Simulation summary

* HgZnSeTe [No. 5], P1-type order, 50% pairs of dissimilar atoms: mBEEF (remark: doubtful: it includes the strain energy of another functional's geometry) energy relative to the Cc ordering 13.44 meV atom⁻¹